DFT results

r2SCAN+rVV10 predicts that Cs3AuSe2 (space group R-3c) has a shear modulus of 4.3 GPa, a Young's modulus of 12.0 GPa, a Poisson ratio of 0.38, a density of 4.84 g/cm³, a hydrostatic bulk modulus of 16.9 GPa and a universal anisotropy index of 0.00.

r2SCAN+rVV10 gives C16H20Cu2MgN2O22 (space group P-1) a mean Bader basin volume (N) of 7.2 Å³, a mean Bader basin volume (H) of 2.4 Å³, a mean Bader basin volume (Cu) of 9.9 Å³, a mean Bader basin volume (Mg) of 4.6 Å³, a mean Bader basin volume (C) of 8.2 Å³ and a mean Bader basin volume (O) of 15.6 Å³.

r²SCAN predicts that tetragonal Pd2TbGe2 (space group I4/mmm) has a bulk modulus of 125 GPa.

r²SCAN gives tetragonal PdNiSrSi2 (space group I-4m2) an elastic constant (C11) of 176 GPa, an elastic constant (C12) of 52.2 GPa, an elastic constant (C13) of 64.7 GPa, an elastic constant (C33) of 120 GPa, an elastic constant (C44) of 63.2 GPa and an elastic constant (C66) of 39.9 GPa.

r²SCAN gives orthorhombic MnY2Ge3 (space group Pmm2) an electrons per atom (filled shells, Ge 4p) of 3.0 and a band centre from the Fermi level (filled shells, Ge 4p) of -3.45 eV.

r²SCAN gives tetragonal Zn4Rh5Ta (space group P4/mmm) a mean Bader basin volume (Ta) of 12.2 Å³, a mean Bader basin volume (Rh) of 16.7 Å³ and a mean Bader basin volume (Zn) of 10.9 Å³.

r²SCAN gives trigonal Sc2NH2 (space group P-3m1) a volume of 9.8 Å³ per atom.

r²SCAN gives tetragonal ZnRh9Mn2 (space group P4/mmm) a nearest neighbours (Mn–Rh) of 2.67 Å, a nearest neighbours (Rh–Rh) of 2.68 Å and a nearest neighbours (Rh–Zn) of 2.69 Å.